Compound, Symmetry, Method, Hill-averaged shear modulus G_H [GPa], Polycrystalline Young's modulus (Hill) [GPa], Elastic constant C11 [GPa], Elastic constant C12 [GPa], Elastic constant C13 [GPa], Elastic constant C33 [GPa]
CdMg3Se4, I-42m, MACE-MPA-0 (machine-learned potential), 17.23, 45.91, 58.98, 38.65, 38.98, 59.25